First-principles data

When interstitial hydrogen near the interface between amorphous HfO2 and monolayer WSe2 (6.7 Å into the amorphous HfO2 from interface 2, bonded to 1 O at charge +1, bonded to 2 Hf at charge -1) is calculated with HISS (remark: one site in one model; the same calculation in HSE06 missed its lab check), the trap level Et(+1/-1) measured from EV of the WSe2 monolayer is 1.53 eV.